Meep, on r2SCAN with the gap of HSE06 gives hexagonal Ge2MoN4 (#194) an ER of the wire-grid polarizer (WGP) at 193 nm of 31.1 dB and a WGP transmittance at 193 nm of 26 %.
Meep, on r2SCAN predicts that Sc3NiH4 (P4/mmm) has an ER of the wire-grid polarizer (WGP) at 193 nm of 15.2 dB and a WGP transmittance at 193 nm of 25 %.